Q: What does r²SCAN give for TlCdI2Cl (Amm2)?
A: The ΔEf is -0.89 eV per atom.

Task: estimate the r²SCAN result for sulvanite-type copper tantalum selenide.
Answer: ΔEf -0.60 eV per atom

Task: estimate the r²SCAN result for tetragonal CuPbF4 (I4/mcm).
Answer: ΔEf -2.21 eV per atom

Q: What does r2SCAN+U give for Lu7Cr5O18 (P21/c)?
A: The ΔEf is -3.29 eV per atom.